Calculated properties

Crystal	Space group	Method	Formation energy [eV/atom]
Co2PdPtFe8	C2/m	r2SCAN meta-GGA	-0.1